Computed values

hexagonal MnMoP2 [P6_3/mmc, No. 194]; PBEsol; magnetic moment 0.4 Bohr magnetons per atom
monoclinic FeSc2Si2 [C2/m, No. 12]; LDA; average DOS within approximately ±0.2 eV of the Fermi level 0.675 states/eV per atom
orthorhombic PtY3 (100) surface [Pnma, No. 62], 7.0 Å film; r2SCAN; surface formation energy 1.1 J/m2
tetragonal Ca2Pt3RhSi4 [P-4m2, No. 115], neutral Si-site vacancy (V(Si)) (site 1 of 3), 40-atom cell, from the pure elements; PBEsol; formation enthalpy 1.5 eV